DFT results

DSH run on γ-InSe in R3m, Au substituting for In (site 2 of 2), 1 in 14 (remark: doubtful) finished: calculated widest band gap in the vicinity of the Fermi level = 1.036 eV [experimental value: undoped InSe (γ, R3m): band gap = 1.26 eV (single crystal, 300 K, direct)]
B3LYP run on SnSi₇Ge₈ in Pmm2 finished: calculated widest band gap in the vicinity of the Fermi level = 1.432 eV, calculated energy separation between the highest filled and lowest empty states = 1.432 eV
mBEEF run on GaAl₅N₅P in Cm finished: calculated widest band gap in the vicinity of the Fermi level = 1.235 eV, calculated energy separation between the highest filled and lowest empty states = 1.235 eV
EV93 run on A-lanthanum(III) oxide, Si at the O position (Si_O) (6-fold site), with 16.7% silicon finished: calculated widest band gap in the vicinity of the Fermi level = 0.663 eV, calculated energy separation between the highest filled and lowest empty states = 0.000 eV [experimental value: undoped La2O3 (P-3m1): band gap = 6.0 eV]
r2SCANh run on Al6C3N2 in R-3m finished: calculated widest band gap in the vicinity of the Fermi level = 0.502 eV, calculated energy separation between the highest filled and lowest empty states = 0.502 eV
HSE06+D3(BJ) run on In₇GaTe₂Se₆ in Pm finished: calculated widest band gap in the vicinity of the Fermi level = 0.902 eV, calculated energy separation between the highest filled and lowest empty states = 0.902 eV
r2SCAN+D3(BJ) run on silver tetracyanoborate (AgBC₄N₄) in P4̄3m, Lu at the Ag position (Lu_Ag), 1 of 4 replaced finished: calculated widest band gap in the vicinity of the Fermi level = 3.403 eV, calculated energy separation between the highest filled and lowest empty states = 0.400 eV
DFT (PBEsol) run on Ga₂AlP₃ in P3m1, neutral Al vacancy (V_Al) (site 2 of 2), supercell of 36 atoms (remark: doubtful) finished: calculated widest band gap in the vicinity of the Fermi level = 1.184 eV
hybrid DFT (HSE06) run on Ba2ZnSe3 in Pnma, neutral Se vacancy (site 3 of 3), 48-atom cell finished: calculated widest band gap in the vicinity of the Fermi level = 1.525 eV, calculated energy separation between the highest filled and lowest empty states = 1.525 eV
hybrid DFT (HSE06) run on KBrF6 in R-3m finished: calculated widest band gap in the vicinity of the Fermi level = 5.248 eV, calculated energy separation between the highest filled and lowest empty states = 5.248 eV
DFT (PBEsol) run on gahnite (zinc aluminate), Ca at the Zn position (Ca_Zn), 1 of 8 replaced finished: calculated widest band gap in the vicinity of the Fermi level = 4.024 eV, calculated energy separation between the highest filled and lowest empty states = 4.024 eV
HSE06+D3(BJ) run on Ga₈Te₂Se₃S₃ in P1 finished: calculated widest band gap in the vicinity of the Fermi level = 1.274 eV, calculated energy separation between the highest filled and lowest empty states = 1.274 eV
hybrid DFT (HSE06) run on Hg₅Zn₃Te₈ in P1 finished: calculated widest band gap in the vicinity of the Fermi level = 0.581 eV, calculated energy separation between the highest filled and lowest empty states = 0.581 eV
DD-RSH-CAM run on Sn3Si3N8 in P-6, Bi substituting for Si, 1 in 6 (remark: doubtful) finished: calculated widest band gap in the vicinity of the Fermi level = 1.012 eV, total spin moment per cell = 0.000 μ_B, largest atomic spin magnetic moment = 0.000 μ_B
DFT (r2SCAN) run on ZrSHBr, neutral Br vacancy in a sheet, 48-atom cell finished: calculated widest band gap in the vicinity of the Fermi level = 0.758 eV, calculated energy separation between the highest filled and lowest empty states = 0.758 eV
hybrid DFT (HSE06) run on lithium permanganate (LiMnO₄) in Cmcm, Cr at the Mn position (Cr_Mn), with 25% chromium finished: calculated widest band gap in the vicinity of the Fermi level = 1.870 eV, calculated energy separation between the highest filled and lowest empty states = 1.870 eV, total spin moment per cell = 1 μ_B, largest atomic spin magnetic moment = 0.541 μ_B